Calculations on tetragonal Ir₂TaTi₅ [P4̄m2] with SevenNet-l3i5 (machine-learned potential) yield a formation energy of -0.6 eV per atom.